Calculated properties

| Formula | System | Functional | Remark | Total electron-impact ionization cross section at 70 eV [Å²] | Total electron-impact ionization cross section at 100 eV [Å²] | Total electron-impact ionization cross section at 200 eV [Å²] | Total electron-impact ionization cross section at 500 eV [Å²] | Total electron-impact ionization cross section at 1000 eV [Å²] |
|---|---|---|---|---|---|---|---|---|
| gaseous BH(tBu)2 | name: bis(tert-butyl)borane | binary-encounter-Bethe (BEB) theory on G0W0 levels//ωB97X-D3(BJ) | not checked against measurements | 26.3 | 25.4 | 19.8 | 11.5 | 6.90 |